{"formula": "Ba2BiI", "sg": "P4/mmm", "xc": "PET-OMat-S (machine-learned potential)", "lowest optical phonon at the zone centre (negative if imaginary) [cm⁻¹]": 27.74}
{"formula": "ludlockite PbFe₄As₁₀O₂₂", "case": "+1% biaxial strain parallel to (001)", "xc": "rVV10", "remark": "not the ground state", "lowest optical phonon at the zone centre (negative if imaginary) [cm⁻¹]": 36.09}
{"formula": "tetragonal La₂Ir₃CuAl₄", "sg": "P-4m2", "xc": "HSE06", "lowest optical phonon at the zone centre (negative if imaginary) [cm⁻¹]": 51.36}
{"formula": "tetragonal Mg₂TiNbIr₂Zn₂", "sg": "P-4m2", "xc": "SevenNet-0 (machine-learned potential)", "lowest optical phonon at the zone centre (negative if imaginary) [cm⁻¹]": -54.32}
{"formula": "tetragonal Nb₃RuMo₄", "sg": "P4/mmm", "xc": "PBEsol", "lowest optical phonon at the zone centre (negative if imaginary) [cm⁻¹]": 67.98}
{"formula": "monoclinic Ba₂GaSe₄", "sg": "P2₁/c", "xc": "PBEsol", "lowest optical phonon at the zone centre (negative if imaginary) [cm⁻¹]": 21.72}
{"formula": "tetragonal CuV₄AlTe₈", "sg": "P-42m", "xc": "PET-OMat-S (machine-learned potential)", "lowest optical phonon at the zone centre (negative if imaginary) [cm⁻¹]": 24.51}
{"formula": "rhombohedral Sc₅SeTe₄", "sg": "R-3m", "xc": "PBEsol", "lowest optical phonon at the zone centre (negative if imaginary) [cm⁻¹]": 61.17}
{"formula": "tetragonal Al₇PSb₆", "sg": "I-4m2", "xc": "PET-MAD-S 1.6+D3(BJ) (machine-learned potential)", "lowest optical phonon at the zone centre (negative if imaginary) [cm⁻¹]": 43.07}
{"formula": "orthorhombic Cr₅Ni₃", "sg": "Cmmm", "xc": "r2SCAN", "lowest optical phonon at the zone centre (negative if imaginary) [cm⁻¹]": 139.4}
{"formula": "tetragonal cesium superoxide", "xc": "optB88-vdW", "lowest optical phonon at the zone centre (negative if imaginary) [cm⁻¹]": 143.7}
{"formula": "orthorhombic Li₃NbS₂Se₂", "sg": "Cmm2", "xc": "PET-OMat-S (machine-learned potential)", "lowest optical phonon at the zone centre (negative if imaginary) [cm⁻¹]": 61.99}